DFT results

formula; symmetry; theory; net magnetization [μB/atom]
InAsTe3; P21/m, no. 11; rev-vdW-DF2; 0.00